Computed values

[RPBE//rev-vdW-DF2] reaction Ir(CH2CHCHCH2)(Cp)* → Ir(cyclo[CCHCHCHCH])(CH2CHCHCH2)* + H* on Ir(111) precovered with 5.6 CO per nm², slab cell with a surface area of 1.61 nm² (remark: the barrier may be too low, as DFT didn't follow the whole path; the reactant is unbound in this method, so this means little): ETS − EIS, with the adsorbed reactant as initial state = 0.58 eV
[optB88-vdW//rev-vdW-DF2] HCHO* → CH2* + O* on Rh(111) precovered with 1.3 hfac nm⁻², 1.57 nm² cell, hfac: hexafluoroacetylacetonate (remark: the same calculation in rev-vdW-DF2 missed its lab check on clean surfaces' barriers): ETS − EIS, with the adsorbed reactant as initial state = 1.08 eV, transition-state energy relative to the separately adsorbed products = 1.21 eV
[optB88-vdW//rev-vdW-DF2] reaction Ni(tmeda)Cl2* → Ni(tmeda)Cl* + Cl* on Ni/Si-terminated NiSi(111) precovered with 3.9 I per nm², 1.54 nm² cell, tmeda: tetramethylethylenediamine (remark: the same calculation in rev-vdW-DF2 missed its lab check on clean surfaces' barriers): ETS − EIS, with the adsorbed reactant as initial state = 0.35 eV
[r2SCAN+rVV10//rev-vdW-DF2] RuOF4* → RuF4* + O* on Ru(0001) already carrying 11.8 × 10¹⁴ F adatoms/cm², slab cell with a surface area of 1.02 nm² (remark: the same calculation in rev-vdW-DF2 missed its lab check on clean surfaces' barriers): ETS − EIS, with the adsorbed reactant as initial state = 0.45 eV, transition-state energy referenced to the vapour-phase reactant = 0.10 eV
[optB88-vdW//rev-vdW-DF2] RuH2(PF3)2* dissociation to RuH(PF3)2* + H* on the RuAl(110) surface exposing both Al and Ru (remark: the same calculation in rev-vdW-DF2 missed its lab check; a bond is so stretched that an adsorbate may be little more than its pieces; a ligand is bound by another atom than usual): ETS − EIS, with the adsorbed reactant as initial state = 0.38 eV
[RPBE//rev-vdW-DF2] reaction Al(CH3CH(CH2)CH3)3* → Al(CH3CH(CH2)CH3)2* + CH3CH(CH2)CH3* on Al/Ni-terminated NiAl(110) precovered with 1.2 acac per nm², 1.64 nm² cell, acac: acetylacetonate (remark: the saddle has no imaginary mode on a rigid slab; the reactant is unbound in this method, so this means little; the top lies below the separated reactants or products): ETS − EIS, with the adsorbed reactant as initial state = -0.48 eV
[r2SCAN+rVV10//rev-vdW-DF2] the reaction MoCl5* → MoCl4* + Cl* on Mo(321) precovered with 7.2 CO per nm², 1.11 nm² cell (remark: the same calculation in rev-vdW-DF2 missed its lab check on clean surfaces' barriers; the layer rearranges into a higher form than its reference, and a lower one may exist; it may split as it lands): ETS − EIS, with the adsorbed reactant as initial state = 0.07 eV
[optB88-vdW//rev-vdW-DF2] reaction Al(dmap)(CH3)2* → Al(dmap)(CH3)* + CH3* on Al/Cu-terminated θ-CuAl2(101), dmap: 1-dimethylamino-2-propoxide (remark: the same calculation in rev-vdW-DF2 missed its lab check; the surface itself rearranges): ETS − EIS, with the adsorbed reactant as initial state = 0.62 eV, transition-state energy referenced to the vapour-phase reactant = -0.98 eV
[r2SCAN+rVV10//rev-vdW-DF2] reaction Co(iPr-amd)2* → Co(iPr-amd)* + iPr-amd* on Co/Si-terminated CoSi2(110), iPr-amd: N,N'-diisopropylacetamidinate (remark: the same calculation in rev-vdW-DF2 missed its lab check; the surface itself rearranges; may be bound too weakly, as this method favours another spin; DFT didn't follow the whole path; further bonds break past the saddle): ETS − EIS, with the adsorbed reactant as initial state = 0.33 eV, transition-state energy referenced to the vapour-phase reactant = -2.05 eV